Relaxed structures from a DFT study of Ir on Ge's site in GeO2 (P42/mnm)

They can include metastable forms and reference structures, such as a clean host or a free molecule. Learned potentials proposed many of the starting structures, and made any amorphous part.

A periodic cell (Ge47IrO96, charge -1), relaxed in HSE06:
144
Lattice="0 8.8233 8.6103 8.8233 0 -8.6103 0 8.8233 -8.6103" pbc="T T T"
O 7.473 7.473 -14.349
O 7.969 5.266 -12.915
Ge 6.617 6.617 -12.916
O 5.266 7.969 -12.916
O 7.979 9.683 -12.916
Ge 6.627 11.026 -12.915
Ge 8.822 4.413 -11.481
O 7.473 7.473 -11.482
Ge 4.413 8.822 -11.481
O 5.763 10.172 -11.483
O 7.46 11.883 -11.474
Ge 8.813 13.245 -11.478
O 3.56 9.675 -10.052
O 7.969 5.266 -10.045
Ge 6.617 6.617 -10.048
O 5.266 7.969 -10.045
O 7.944 9.66 -10.027
Ge 6.617 11.024 -10.044
O 5.266 12.38 -10.049
O 7.963 14.096 -10.044
O 7.474 3.057 -8.61
Ge 4.414 4.414 -8.604
O 5.766 5.766 -8.607
O 3.057 7.474 -8.61
O 7.469 7.469 -8.607
Ge 4.412 8.823 -8.61
Ge 8.821 8.821 -8.604
O 5.761 10.178 -8.61
O 7.474 11.881 -8.611
O 7.944 0.836 -7.194
Ge 6.617 2.2 -7.177
O 5.266 3.557 -7.171
O 3.557 5.266 -7.171
O 7.963 5.272 -7.177
Ge 2.2 6.617 -7.177
Ge 6.617 6.617 -7.176
O 0.836 7.944 -7.194
O 5.272 7.963 -7.177
O 3.571 9.664 -7.187
O 7.969 9.678 -7.171
Ge 2.206 11.029 -7.206
Ge 6.617 11.035 -7.177
O 5.291 12.399 -7.194
O 7.969 14.089 -7.176
Ge 6.617 15.441 -7.173
O 1.321 10.144 -5.865
O 3.091 11.914 -5.865
Ge 0.014 8.838 -5.752
Ge 4.397 13.221 -5.752
O 5.763 1.348 -5.738
O 3.06 3.06 -5.733
O 7.46 3.06 -5.747
Ge 4.415 4.415 -5.738
Ge 8.813 4.422 -5.742
O 1.348 5.763 -5.738
O 5.761 5.761 -5.745
O 3.06 7.46 -5.747
O 7.473 7.473 -5.745
Ge 4.422 8.813 -5.742
Ge 8.819 8.82 -5.738
O 5.775 10.175 -5.747
O 7.472 11.887 -5.738
Ge 8.822 13.236 -5.739
O 5.762 14.585 -5.739
O 3.558 0.854 -4.305
Ge 2.206 2.206 -4.305
O 0.854 3.558 -4.305
O 5.266 3.557 -4.305
O 3.557 5.266 -4.305
O 7.945 5.29 -4.305
Ge 2.202 6.627 -4.305
Ge 6.617 6.617 -4.305
O 5.29 7.945 -4.305
O 0.86 7.979 -4.305
O 3.619 9.616 -4.305
O 7.969 9.678 -4.305
Ir 2.206 11.029 -4.305
Ge 6.608 11.033 -4.305
O 0.792 12.443 -4.305
O 5.256 12.375 -4.305
O 3.552 14.079 -4.305
Ge 2.209 15.431 -4.305
O 3.06 3.06 -2.877
Ge 4.415 4.415 -2.872
O 1.348 5.763 -2.873
O 5.761 5.761 -2.865
O 3.06 7.46 -2.863
O 7.473 7.473 -2.865
Ge 0.014 8.838 -2.858
Ge 4.422 8.813 -2.868
Ge 8.82 8.82 -2.872
O 5.775 10.175 -2.863
O 7.472 11.887 -2.873
Ge 4.397 13.221 -2.858
O 1.351 14.598 -2.863
O 5.762 14.585 -2.871
O 3.063 16.295 -2.873
O 1.321 10.144 -2.746
O 3.091 11.914 -2.746
Ge 2.206 2.206 -1.448
O 0.852 3.56 -1.442
O 3.557 5.266 -1.439
Ge 2.2 6.617 -1.434
Ge 6.617 6.617 -1.434
O 0.836 7.944 -1.417
O 5.272 7.963 -1.433
O 3.571 9.664 -1.423
O 7.969 9.678 -1.439
Ge 2.206 11.029 -1.405
Ge 6.617 11.035 -1.434
O 0.841 12.394 -1.423
O 5.291 12.399 -1.417
O 3.575 14.115 -1.417
Ge 2.211 15.441 -1.434
O 0.855 16.792 -1.439
O 1.351 1.351 -0.029
O 3.061 3.061 -0.029
Ge 0 4.412 0
Ge 4.414 4.414 -0.006
O 1.354 5.761 0
O 5.766 5.766 -0.003
O 3.057 7.474 0
O 7.469 7.469 -0.003
Ge 4.412 8.823 0
Ge 8.821 8.821 -0.006
O 1.351 10.174 0.029
O 5.761 10.178 0
O 3.061 11.884 0.029
Ge 0 13.235 0
O 1.354 14.584 0
O 0.841 3.571 1.423
O 3.575 5.291 1.417
Ge 2.211 6.617 1.434
O 0.855 7.969 1.439
O 5.266 7.969 1.434
O 3.56 9.675 1.442
Ge 2.206 11.029 1.448
O 0.852 12.383 1.442
O 1.351 5.775 2.863
O 3.063 7.472 2.873
Ge 4.413 8.822 2.871
O 1.351 10.175 2.877
O 0.855 7.969 4.305
O 1.351 10.175 5.733

A periodic cell (Ge47IrO96, net moment 1 μB), relaxed in HSE06:
144
Lattice="0 8.8233 8.6103 8.8233 0 -8.6103 0 8.8233 -8.6103" pbc="T T T"
Ge 8.82 8.82 -14.36
O 7.471 7.471 -14.349
O 7.968 5.267 -12.915
Ge 6.617 6.617 -12.915
O 5.267 7.968 -12.915
O 7.985 9.686 -12.915
Ge 6.621 11.028 -12.915
Ge 8.822 4.413 -11.483
O 7.471 7.471 -11.482
Ge 4.413 8.822 -11.483
Ge 8.82 8.82 -11.47
O 5.768 10.174 -11.483
O 7.474 11.883 -11.478
Ge 8.81 13.249 -11.464
O 3.56 9.675 -10.055
O 5.269 12.383 -10.051
O 7.968 5.267 -10.048
Ge 6.617 6.617 -10.044
O 5.267 7.968 -10.048
O 7.956 9.667 -10.033
Ge 6.619 11.026 -10.044
O 7.963 14.095 -10.038
O 7.473 3.058 -8.612
Ge 4.416 4.416 -8.603
O 5.765 5.765 -8.609
O 3.058 7.473 -8.612
O 7.47 7.47 -8.609
Ge 4.412 8.823 -8.618
Ge 8.819 8.819 -8.603
O 5.762 10.177 -8.612
O 7.473 11.882 -8.609
O 7.956 0.844 -7.187
Ge 6.619 2.203 -7.177
O 5.269 3.56 -7.17
O 3.56 5.269 -7.17
O 7.963 5.272 -7.183
Ge 2.203 6.619 -7.177
Ge 6.617 6.617 -7.176
O 0.844 7.956 -7.187
O 5.272 7.963 -7.183
O 3.566 9.669 -7.188
O 7.966 9.675 -7.17
Ge 2.206 11.029 -7.224
Ge 6.616 11.032 -7.177
O 5.279 12.391 -7.187
O 7.968 14.09 -7.173
Ge 6.617 15.441 -7.177
Ge 8.81 4.425 -5.757
Ge 4.425 8.81 -5.757
O 1.332 10.155 -5.838
O 3.08 11.903 -5.838
Ge 4.415 13.238 -5.75
O 5.768 1.351 -5.738
O 3.061 3.061 -5.732
O 7.475 3.06 -5.742
Ge 4.414 4.414 -5.738
O 1.351 5.768 -5.738
O 5.764 5.765 -5.74
O 3.06 7.475 -5.742
O 7.47 7.47 -5.74
Ge 8.82 8.82 -5.738
O 5.761 10.175 -5.742
O 7.467 11.884 -5.738
Ge 8.822 13.236 -5.738
O 5.764 14.587 -5.739
O 3.559 0.852 -4.305
Ge 2.206 2.206 -4.305
O 0.852 3.559 -4.305
O 5.269 3.56 -4.305
O 3.56 5.269 -4.305
O 7.967 5.268 -4.305
Ge 2.205 6.621 -4.305
Ge 6.617 6.617 -4.305
O 0.862 7.985 -4.305
O 5.268 7.967 -4.305
O 3.579 9.656 -4.305
O 7.966 9.675 -4.305
Ir 2.206 11.029 -4.305
Ge 6.613 11.03 -4.305
O 0.833 12.402 -4.305
O 5.25 12.373 -4.305
O 3.549 14.074 -4.305
Ge 2.206 15.437 -4.305
O 3.061 3.061 -2.878
Ge 4.414 4.414 -2.872
O 1.351 5.768 -2.872
O 5.765 5.765 -2.87
O 3.06 7.474 -2.868
O 7.47 7.47 -2.87
Ge 4.425 8.81 -2.853
Ge 8.82 8.82 -2.872
O 5.76 10.175 -2.868
O 7.467 11.884 -2.872
Ge 4.415 13.238 -2.86
O 1.352 14.584 -2.868
O 5.764 14.587 -2.871
O 3.061 16.29 -2.872
O 1.332 10.155 -2.772
O 3.08 11.903 -2.773
Ge 2.206 2.206 -1.454
O 0.852 3.56 -1.445
O 3.56 5.269 -1.44
Ge 2.203 6.619 -1.433
Ge 6.617 6.618 -1.434
O 0.844 7.956 -1.423
O 5.272 7.963 -1.428
O 3.566 9.669 -1.422
O 7.966 9.675 -1.44
Ge 2.206 11.029 -1.386
Ge 6.616 11.032 -1.434
O 0.846 12.389 -1.422
O 5.279 12.391 -1.423
O 3.568 14.102 -1.423
Ge 2.208 15.439 -1.434
O 0.852 16.789 -1.44
O 1.35 1.35 -0.03
O 3.062 3.062 -0.03
Ge 0 4.412 -0.007
Ge 4.416 4.416 -0.007
O 1.353 5.762 -0.001
O 5.765 5.765 -0.002
O 3.058 7.473 0.001
O 7.47 7.47 -0.002
Ge 4.412 8.823 0.007
Ge 8.819 8.819 -0.007
O 1.35 10.173 0.03
O 5.762 10.177 0.001
O 3.061 11.885 0.03
Ge 0 13.235 0.007
O 1.353 14.585 0.001
O 0.846 3.566 1.422
O 3.568 5.279 1.423
Ge 2.209 6.616 1.434
O 0.852 7.966 1.44
O 5.267 7.968 1.438
O 3.56 9.675 1.445
O 0.852 12.383 1.445
Ge 2.206 11.029 1.455
O 1.352 5.761 2.868
O 3.061 7.467 2.872
Ge 4.413 8.822 2.873
O 1.351 10.174 2.878
O 0.852 7.966 4.305
O 1.351 10.174 5.732

A periodic cell (Ge47IrO96, charge +1, net moment 2 μB), relaxed in HSE06:
144
Lattice="0 8.8233 8.6103 8.8233 0 -8.6103 0 8.8233 -8.6103" pbc="T T T"
O 7.469 7.469 -14.341
O 7.97 5.267 -12.913
Ge 6.618 6.618 -12.901
O 5.267 7.97 -12.913
O 7.967 9.68 -12.883
O 7.47 7.47 -11.469
Ge 4.41 8.824 -11.482
O 5.758 10.18 -11.475
O 7.467 11.889 -11.475
O 7.969 5.256 -10.043
Ge 6.616 6.616 -10.041
O 5.256 7.969 -10.043
O 3.545 9.679 -10.045
O 7.967 9.679 -10.035
Ge 6.615 11.032 -10.043
O 5.262 12.384 -10.043
O 7.968 14.102 -10.045
O 7.482 3.038 -8.61
Ge 4.412 4.412 -8.61
O 5.76 5.76 -8.61
O 3.038 7.482 -8.61
O 7.468 7.468 -8.61
Ge 4.412 8.827 -8.61
O 5.757 10.18 -8.61
O 7.466 11.889 -8.61
Ge 8.819 13.235 -8.61
Ge 6.592 2.231 -7.169
O 5.262 3.561 -7.176
O 3.561 5.262 -7.176
O 7.969 5.256 -7.178
Ge 2.231 6.592 -7.169
Ge 6.616 6.616 -7.18
O 5.256 7.969 -7.178
O 3.545 9.679 -7.176
O 7.967 9.679 -7.185
Ge 6.615 11.032 -7.178
O 5.262 12.384 -7.178
O 7.968 14.102 -7.176
O 7.966 0.857 -7.11
O 0.857 7.966 -7.11
Ge 2.229 11.052 -7.148
Ge 6.594 15.418 -7.148
O 7.47 7.47 -5.752
O 5.765 1.353 -5.737
O 3.062 3.062 -5.746
O 7.47 3.058 -5.737
Ge 4.412 4.412 -5.733
O 1.353 5.765 -5.737
O 5.762 5.762 -5.746
O 3.058 7.47 -5.737
Ge 0 8.823 -5.667
Ge 4.41 8.824 -5.739
O 1.355 10.178 -5.731
O 5.758 10.18 -5.745
O 3.065 11.888 -5.726
O 7.467 11.889 -5.745
Ge 4.412 13.235 -5.739
O 5.758 14.581 -5.726
Ge 6.612 2.211 -4.298
O 5.265 3.558 -4.305
O 3.558 5.265 -4.305
O 7.97 5.267 -4.308
Ge 2.211 6.612 -4.298
Ge 6.618 6.618 -4.319
O 0.857 7.967 -4.273
O 5.267 7.97 -4.308
O 3.556 9.677 -4.303
O 7.967 9.68 -4.337
Ge 2.205 11.028 -4.291
Ge 6.612 11.035 -4.312
O 0.853 12.38 -4.303
O 5.265 12.382 -4.305
O 3.558 14.088 -4.305
Ge 2.211 15.435 -4.312
O 3.065 3.065 -2.884
Ge 0 4.411 -2.871
Ge 4.412 4.412 -2.871
O 1.356 5.758 -2.865
O 5.758 5.758 -2.884
O 3.065 7.467 -2.865
O 7.469 7.469 -2.88
Ge 4.413 8.823 -2.871
O 1.353 10.177 -2.859
O 5.765 10.176 -2.874
O 3.062 11.885 -2.865
O 7.47 11.881 -2.874
Ge 0 13.236 -2.871
Ge 4.412 13.235 -2.877
O 1.353 14.589 -2.874
O 5.761 14.585 -2.865
O 3.058 16.293 -2.874
Ge 0 8.823 -2.842
Ge 2.229 2.229 -1.462
Ge 6.594 6.594 -1.462
O 7.966 9.68 -1.5
O 0.857 16.79 -1.5
O 0.856 3.545 -1.435
O 3.561 5.262 -1.433
Ge 2.208 6.615 -1.433
O 0.856 7.967 -1.425
O 5.279 7.968 -1.435
O 3.568 9.677 -1.433
Ge 2.207 11.031 -1.431
Ge 6.592 11.054 -1.441
O 0.854 12.391 -1.433
O 5.262 12.385 -1.434
O 3.561 14.085 -1.434
Ge 2.231 15.416 -1.441
Ir 0 0 0
O 1.356 1.356 0
O 3.052 3.052 0
Ge 0.004 4.412 0
Ge 4.412 4.412 0
O 1.357 5.757 0
O 5.771 5.771 0
O 3.066 7.466 0
O 7.467 7.467 0
Ge 0 8.823 0
Ge 4.411 8.819 0
O 1.355 10.179 0
O 5.785 10.164 0
O 3.063 11.887 0
O 1.341 14.608 0
O 0.856 3.545 1.435
O 3.561 5.262 1.433
Ge 2.208 6.615 1.433
O 0.856 7.967 1.425
O 5.279 7.968 1.435
O 3.568 9.677 1.433
Ge 2.207 11.031 1.431
O 0.854 12.391 1.433
Ge 0 8.823 2.842
Ge 0 4.41 2.871
O 1.356 5.758 2.865
O 3.065 7.467 2.865
Ge 4.413 8.823 2.871
O 1.353 10.177 2.859
Ge -0.001 13.236 2.871
O 0.857 7.967 4.273
O 3.556 9.677 4.303
Ge 2.205 11.028 4.291
O 0.853 12.38 4.303
Ge 0 8.823 5.667
O 1.355 10.178 5.731

A periodic cell (Ge47IrO96, net moment 1 μB), relaxed in HSE06:
144
Lattice="0 8.8233 8.6103 8.8233 0 -8.6103 0 8.8233 -8.6103" pbc="T T T"
O 7.463 7.462 -14.339
O 7.971 5.267 -12.915
Ge 6.617 6.617 -12.91
O 5.268 7.971 -12.915
O 7.967 9.679 -12.887
Ge 8.821 4.41 -11.483
O 7.47 7.469 -11.472
Ge 4.41 8.82 -11.483
O 5.76 10.178 -11.476
O 7.469 11.887 -11.476
O 7.968 5.261 -10.044
Ge 6.616 6.616 -10.044
O 5.261 7.968 -10.044
O 3.555 9.677 -10.049
O 7.968 9.678 -10.038
Ge 6.615 11.032 -10.044
O 5.264 12.382 -10.045
O 7.969 14.092 -10.049
O 7.48 3.044 -8.612
Ge 4.412 4.412 -8.612
O 5.762 5.762 -8.612
O 3.045 7.479 -8.612
O 7.47 7.469 -8.612
Ge 4.408 8.822 -8.612
O 5.76 10.177 -8.612
O 7.47 11.886 -8.612
Ge 6.614 2.209 -7.166
O 5.265 3.558 -7.178
O 3.558 5.265 -7.178
O 7.968 5.261 -7.179
Ge 2.21 6.614 -7.167
Ge 6.616 6.616 -7.179
O 5.261 7.968 -7.179
O 3.555 9.677 -7.175
O 7.968 9.678 -7.185
Ge 2.219 11.043 -7.16
Ge 6.615 11.031 -7.179
O 5.265 12.382 -7.178
O 7.969 14.092 -7.175
Ge 6.604 15.427 -7.16
O 7.949 0.874 -7.079
O 0.874 7.949 -7.079
O 7.47 7.469 -5.751
O 5.751 1.362 -5.729
O 3.061 3.061 -5.744
O 7.461 3.073 -5.729
Ge 4.412 4.411 -5.74
Ge 8.821 4.41 -5.74
O 1.362 5.751 -5.73
O 5.763 5.762 -5.744
O 3.073 7.461 -5.73
Ge 0 8.823 -5.693
Ge 4.41 8.821 -5.74
O 1.361 10.184 -5.728
O 5.76 10.178 -5.747
O 3.066 11.889 -5.735
O 7.469 11.887 -5.747
Ge 4.412 13.235 -5.741
O 5.758 14.581 -5.735
Ge 6.613 2.21 -4.299
O 5.264 3.559 -4.304
O 3.559 5.264 -4.304
O 7.971 5.267 -4.308
Ge 2.21 6.613 -4.299
Ge 6.617 6.617 -4.314
O 0.856 7.967 -4.277
O 5.268 7.971 -4.308
O 3.556 9.676 -4.305
O 7.968 9.679 -4.336
Ge 2.206 11.029 -4.299
Ge 6.614 11.033 -4.314
O 0.853 12.379 -4.305
O 5.264 12.382 -4.308
O 3.56 14.087 -4.308
O 3.066 3.066 -2.878
Ge 4.412 4.412 -2.872
O 1.355 5.76 -2.866
O 5.758 5.757 -2.878
O 3.064 7.469 -2.866
O 7.463 7.463 -2.884
Ge 0 8.823 -2.852
Ge 4.413 8.826 -2.873
O 1.354 10.177 -2.862
O 5.751 10.185 -2.883
O 3.061 11.884 -2.869
O 7.461 11.896 -2.883
Ge 0.003 13.236 -2.873
Ge 4.412 13.235 -2.873
O 1.362 14.574 -2.883
O 5.763 14.586 -2.869
O 3.073 16.284 -2.883
Ge 2.22 2.219 -1.452
Ge 6.604 6.604 -1.452
O 7.95 9.697 -1.533
O 0.874 16.772 -1.534
O 0.854 3.554 -1.438
O 3.559 5.264 -1.435
Ge 2.209 6.615 -1.434
O 0.855 7.968 -1.428
O 5.269 7.969 -1.438
O 3.563 9.678 -1.434
Ge 2.207 11.03 -1.434
Ge 6.614 11.032 -1.446
O 0.855 12.385 -1.434
O 5.265 12.381 -1.435
O 3.558 14.088 -1.435
Ge 2.209 15.437 -1.446
Ir 0 0 -0.001
O 1.373 1.373 -0.001
O 3.062 3.062 -0.001
Ge -0.001 4.407 -0.001
Ge 4.412 4.412 -0.001
O 1.354 5.76 -0.001
O 5.761 5.761 -0.001
O 7.45 7.45 -0.001
O 3.063 7.469 -0.001
Ge 0 8.823 -0.001
Ge 4.416 8.824 -0.001
O 1.354 10.177 -0.001
O 5.779 10.167 -0.001
O 3.061 11.884 -0.001
Ge 0.001 13.239 -0.001
O 1.344 14.602 -0.001
O 0.854 3.555 1.436
O 3.559 5.264 1.432
Ge 2.209 6.615 1.431
O 0.855 7.968 1.426
O 5.269 7.969 1.436
O 3.562 9.678 1.432
Ge 2.207 11.03 1.431
O 0.855 12.386 1.432
Ge 0 8.823 2.85
O 1.355 5.76 2.863
O 3.064 7.469 2.863
Ge 4.413 8.826 2.87
O 1.354 10.177 2.859
Ge 0.003 13.236 2.87
Ge 2.21 6.613 4.297
O 0.856 7.967 4.274
O 3.556 9.676 4.303
Ge 2.206 11.029 4.297
O 0.853 12.379 4.303
Ge 0 8.823 5.69
O 1.361 10.184 5.726

A periodic cell (Ge47IrO96, charge -1), relaxed in HSE06:
144
Lattice="0 8.8233 8.6103 8.8233 0 -8.6103 0 8.8233 -8.6103" pbc="T T T"
O 7.473 7.472 -14.35
O 7.969 5.266 -12.916
Ge 6.618 6.617 -12.916
O 5.266 7.969 -12.917
O 7.98 9.683 -12.916
Ge 6.627 11.025 -12.916
Ge 8.822 4.413 -11.482
O 7.473 7.473 -11.483
Ge 4.413 8.822 -11.482
O 5.764 10.171 -11.484
O 7.46 11.883 -11.475
Ge 8.813 13.245 -11.479
O 3.56 9.675 -10.053
O 5.266 12.38 -10.05
O 7.969 5.266 -10.046
Ge 6.618 6.617 -10.049
O 5.266 7.969 -10.046
O 7.944 9.659 -10.028
Ge 6.618 11.023 -10.045
O 7.963 14.095 -10.045
O 7.474 3.057 -8.611
Ge 4.414 4.414 -8.605
O 5.766 5.766 -8.608
O 3.058 7.474 -8.611
O 7.469 7.469 -8.608
Ge 4.412 8.823 -8.611
Ge 8.821 8.821 -8.605
O 5.761 10.177 -8.611
O 7.474 11.88 -8.612
O 7.944 0.836 -7.195
Ge 6.618 2.2 -7.178
O 5.266 3.557 -7.172
O 3.557 5.266 -7.172
O 7.963 5.272 -7.178
Ge 2.201 6.617 -7.178
Ge 6.618 6.617 -7.177
O 0.837 7.944 -7.195
O 5.273 7.962 -7.178
O 3.572 9.664 -7.188
O 7.969 9.678 -7.172
Ge 2.206 11.029 -7.207
Ge 6.618 11.034 -7.178
O 5.292 12.398 -7.195
O 7.969 14.089 -7.177
Ge 6.618 15.44 -7.174
O 1.321 10.144 -5.866
O 3.091 11.914 -5.866
Ge 0.015 8.837 -5.753
Ge 4.398 13.22 -5.753
O 5.764 1.348 -5.739
O 3.061 3.06 -5.734
O 7.46 3.06 -5.748
Ge 4.416 4.415 -5.739
Ge 8.813 4.422 -5.743
O 1.349 5.763 -5.738
O 5.762 5.761 -5.746
O 3.06 7.46 -5.748
O 7.474 7.473 -5.746
Ge 4.422 8.813 -5.743
Ge 8.82 8.819 -5.739
O 5.775 10.175 -5.748
O 7.472 11.886 -5.738
Ge 8.822 13.236 -5.74
O 5.763 14.585 -5.74
O 3.558 0.853 -4.306
Ge 2.206 2.206 -4.306
O 0.854 3.558 -4.306
O 5.267 3.557 -4.306
O 3.557 5.266 -4.306
O 7.945 5.29 -4.306
Ge 2.203 6.627 -4.306
Ge 6.618 6.617 -4.306
O 5.291 7.944 -4.306
O 0.86 7.979 -4.306
O 3.62 9.615 -4.306
O 7.969 9.678 -4.306
Ir 2.206 11.029 -4.306
Ge 6.608 11.032 -4.306
O 0.793 12.442 -4.306
O 5.256 12.375 -4.306
O 3.552 14.079 -4.306
Ge 2.21 15.431 -4.306
O 3.061 3.06 -2.878
Ge 4.416 4.415 -2.873
O 1.349 5.763 -2.874
O 5.762 5.761 -2.866
O 3.061 7.46 -2.864
O 7.474 7.473 -2.866
Ge 0.015 8.838 -2.859
Ge 4.422 8.813 -2.869
Ge 8.82 8.819 -2.873
O 5.775 10.174 -2.864
O 7.472 11.886 -2.874
Ge 4.398 13.22 -2.859
O 1.352 14.598 -2.864
O 5.763 14.585 -2.872
O 3.064 16.295 -2.874
O 1.321 10.144 -2.747
O 3.091 11.914 -2.747
Ge 2.206 2.206 -1.449
O 0.852 3.56 -1.443
O 3.557 5.266 -1.44
Ge 2.201 6.617 -1.435
Ge 6.618 6.617 -1.435
O 0.837 7.943 -1.418
O 5.273 7.962 -1.434
O 3.572 9.664 -1.424
O 7.969 9.678 -1.44
Ge 2.206 11.029 -1.406
Ge 6.618 11.034 -1.434
O 0.841 12.394 -1.424
O 5.292 12.398 -1.418
O 3.576 14.114 -1.418
Ge 2.212 15.44 -1.434
O 0.855 16.792 -1.44
O 1.351 1.351 -0.03
O 3.061 3.061 -0.03
Ge 0 4.412 -0.001
Ge 4.414 4.414 -0.007
O 1.355 5.761 -0.001
O 5.766 5.766 -0.004
O 3.058 7.474 -0.001
O 7.469 7.469 -0.004
Ge 4.412 8.823 -0.001
Ge 8.821 8.821 -0.007
O 1.351 10.174 0.028
O 5.761 10.177 -0.001
O 3.061 11.884 0.028
Ge 0 13.235 -0.001
O 1.355 14.584 -0.001
O 0.841 3.571 1.422
O 3.576 5.291 1.416
Ge 2.212 6.617 1.433
O 0.855 7.969 1.438
O 5.266 7.969 1.433
O 3.56 9.675 1.441
Ge 2.206 11.029 1.447
O 0.852 12.383 1.441
O 1.352 5.775 2.862
O 3.064 7.471 2.872
Ge 4.413 8.822 2.87
O 1.352 10.174 2.876
O 0.855 7.968 4.304
O 1.352 10.175 5.732
